* Sn₂ZrTiS₄Se₄ (space group C2/m, no. 12): r2SCAN+D3(BJ)-ATM formation energy -0.96 eV/atom
* HfTiZrSn intermetallic (space group P4mm, no. 99): DFT-PBEsol volume 20.1 Å³/atom
* Mg₂PdNi intermetallic (space group P4/mmm, no. 123): vdW-DF2 (remark: doubtful: it relaxed to a cell whose proportions differ from the given one's by over 8%; without LO-TO splitting) highest zone-center phonon frequency 280 cm-1
* K2BiOF5 (space group I4mm): hybrid DFT (HSE06) density 3.703 g/cm³, mean distance to the nearest neighbour 2.194 Å, lattice constant a 6.033 Å
* Zr₂Ga intermetallic (space group I4/mcm, no. 140): DFT-PBEsol density of states within about 0.2 eV of the Fermi level 0.974 states/eV per atom
* NaAgCl2 (space group P-4m2): PET-OMat-S (machine-learned potential) volume 28.9 Å³/atom
* CaAgCu intermetallic (space group P4/nmm, no. 129): DFT-PBEsol formation energy -0.10 eV/atom
* tetragonal SrHfO₃, +4.5% biaxial strain in the (100) plane: HSE06+BSE refractive index at 589 nm with excitons 2.141
* La₃PS₂ (space group Immm, no. 71): DFT (r2SCAN) formation energy -2.30 eV/atom
* Mg₂Cd₃Se₂S₃ (space group Cm, no. 8): DFT (r2SCAN) bulk modulus 56 GPa
* Y2SH4 (space group R-3m): DFT-PBEsol (remark: doubtful) static dielectric constant 17.0
* Al4Sb3As (space group R-3m), at 4.5 GPa: DFT-PBEsol density of states within about 0.2 eV of the Fermi level 0.387 states/eV per atom